First-principles data

Crystal; Space group; Case; Theory; Electron affinity (EA) [eV]
BiSbI6; R3; sheet, 1 layer; PBE+D3(BJ); 3.9